- Ag1 Al2 Mn1 (110) [P4/mmm, No. 123], 9.8 Å thick film: r²SCAN highest spin magnetic moment among all atomic sites 3.813 μ_B